Computed values

1. O3 adsorbed at the a-SiO2 surface with an F density of 4.1 per nm², coverage 0.69 per nm², intact: r2SCAN+rVV10 (remark: one small patch, and a learned potential made the glass; the surface is metastable, as it has a lower form) d_min(O_ads···O_surf), nonbonded 2.84 angstrom, largest Δr(O–O) upon adsorption 0.002 angstrom